harmonic transition-state theory on rev-vdW-DF2 predicts that cyclo[CH2CH2CH2CH2CH2CH2CH2CH]* + * → cyclo[CH2CH2CH2CH2CH2CH2CHCH]* + H* over Ir(100) (remark: this method missed its lab check on barriers) has a log10(k1/s⁻¹), forward step, T = 200 °C of 11.9, a log10(k1/s⁻¹), forward step, T = 300 °C of 12.1, a log10(k1/s⁻¹), forward step, T = 400 °C of 12.2 and a log10 of the reverse rate constant in s⁻¹ at 300 °C, per site at unit coverages of 4.9.